Within r²SCAN, an O atom (bonded to 1 In and 2 Ga; 2.95 Å from the defect) at an O vacancy holding one H (charge +1; as H on metal; the missing O was bonded to 2 Ga and 1 Zn; nearest metals Ga at 1.8 Å, Zn at 2.0 Å, Ga at 2.8 Å, Zn at 3.3 Å and Ga at 3.5 Å) in amorphous In-Ga-Zn oxide (In:Ga:Zn = 1:3:2) (remark: such values missed their lab check; a learned potential made the glass; includes a lasting rearrangement of the glass) is found to have an oxygen-17 quadrupolar coupling C_Q of 5.34 MHz and an electric field gradient asymmetry parameter of 0.25.
Al(N(CH3)2)3* + CuI* → Al(N(CH3)2)3I* + Cu* on η2-CuAl(001) (axis convention b < c < a), Al/Cu termination was studied in harmonic transition-state theory on rev-vdW-DF2 (remark: this method missed its lab check on barriers; the barrier may be too low, as DFT didn't follow the whole path), where its log₁₀(k1/s⁻¹), forward step, per site with θ = 1 for each adsorbed reactant, T = 200 °C equals -1.1, its log₁₀(k1/s⁻¹), forward step, per site with θ = 1 for each adsorbed reactant, T = 300 °C equals 1.2, its log₁₀(k1/s⁻¹), forward step, per site with θ = 1 for each adsorbed reactant, T = 400 °C equals 2.8 and its base-10 logarithm of the per-site reverse rate constant in s⁻¹ at 300 °C and unit coverages equals 6.9.
Within r²SCAN, F trapped at a vacancy of B in NbB2 (space group P6/mmm) (F next to 1 B, including the vacancy's formation, F taken from HF with release of H2, removed B referred to the pure element) (remark: not checked against measurements; the real crystal is probably full of vacancies, unlike this ideal one) is found to have an E_sol (no ZPE) of 4.07 eV and a ZPE-corrected solution energy of 4.02 eV.
Within HSE06 on r2SCAN geometries, an In atom (bonded to 5 O; 3.26 Å from the defect) at an O vacancy (charge +2; the missing O was bonded to 1 In and 3 Zn; nearest metals Zn at 2.1 Å, Zn at 2.1 Å, In at 2.5 Å, Zn at 2.8 Å and In at 3.3 Å) in indium zinc oxide (amorphous, 1 In per 3 Zn) (remark: such values missed their lab check, which had only other elements; a learned potential made the glass) is found to have a quadrupole coupling constant C_Q of ¹¹⁵In of -94 MHz.
Within HISS + transition-state theory with r2SCAN prefactors, H interstitial in amorphous In-Ga-Zn-O (In:Ga:Zn = 2:2:1) (realization no. 6 of the 168-atom cell) (remark: a learned potential made the glass; the activation energy is too high, to judge by measurements; corrected for the glass's own relaxation) is found to have a lg(D0 / cm² s⁻¹), charge state +1, Arrhenius fit over 100–400 °C of -1.3.
Within ωB97M-V//ωB97X-D3(BJ), the gas-phase reaction Ru(EtCp)(dmpd) + SiH(NH2)3 → RuH(EtCp) + Si(NH2)3(CH(C(CH2)(CH3))2) (second reactant: a molecular model of a hydride on nitride; surface modeled: silicon nitride; dmpd: 2,4-dimethylpentadienyl) (remark: not checked against measurements) is found to have a ΔHr(T = 298 K) of 282.7 kJ/mol, a reaction free energy ΔG at 100 °C and 1 bar of 264.2 kJ/mol, a reaction free energy ΔG at 200 °C and 1 bar of 259.7 kJ/mol, a reaction free energy ΔG at 300 °C and 1 bar of 255.2 kJ/mol and a reaction free energy ΔG at 400 °C and 1 bar of 250.8 kJ/mol.
the reaction Rh(acac)(cod)* + O* → Rh(CH3C(O)CHC(CH2)O)(cod)* + OH* on Rh(111) precovered with 5.1 O per nm² (1.57 nm² cell, acac: acetylacetonate, cod: 1,5-cyclooctadiene) was studied in r2SCAN+rVV10//rev-vdW-DF2 (remark: the same calculation in rev-vdW-DF2 missed its lab check on clean surfaces' barriers; the slab's lower magnetic state isn't used; the clean surface's cell may differ in width), where its change in apparent activation energy relative to the clean surface, both measured from the gas phase equals 0.90 eV.
a shorted capacitor of tetragonal (P4mm) KNbO3 (001) between Ni-ended NiAl(001) electrodes (16 cation planes thick, ending in NbO2 below and KO above, CsCl-type NiAl strained to fit the film, abrupt single-domain model, polarized toward the top interface, reached by spontaneous reversal from the opposite polarity, at the interface that the polarization points away from) was studied in r2SCAN+rVV10 (remark: not checked against measurements), where its O(film)–Ni(electrode) contacts per unit interface area equals 12.7 per nm², its d_min(O_film–Ni_electrode) equals 1.91 Å, its ⟨d⟩ of O(film)–Ni(electrode) contacts equals 1.91 Å, its Nb(film)–Ni(electrode) contacts per unit interface area equals 25.4 per nm², its d_min(Nb_film–Ni_electrode) equals 2.82 Å and its ⟨d⟩ of Nb(film)–Ni(electrode) contacts equals 2.82 Å.